- As2Te3 (arsenic(III) telluride), Cl atom occupying a Te lattice site (3-fold site) in a sheet, 8.33% Cl: DFT-PBEsol (remark: doubtful) work function 4.31 eV